DFT results

amorphous InGaZnO4 of low density (4.75 g/cm³), O atom (bonded to 1 In, 1 Ga and 1 Zn; 2.72 Å from the defect) at an O vacancy holding one H (charge +1; as H on metal; the missing O was bonded to 2 In and 1 Ga; nearest metals Ga at 1.8 Å, In at 2.3 Å, In at 2.4 Å, Ga at 3.3 Å and Zn at 3.4 Å)
functional: DFT-r2SCAN
remark: such values missed their lab check; a learned potential made the glass
nuclear quadrupole coupling constant C_Q of ¹⁷O: 5.11 MHz
asymmetry parameter η of the electric field gradient tensor: 0.26